Calculated properties

Crystal & Symmetry & System & Method & Remark & Energy relative to the C2/m order with 40% unlike pairs [meV/atom] \\
\hline
InSb2Se4 & Cm & Cm order & OFR2 & doubtful: it includes the strain energy of another functional's geometry & -0.563 \\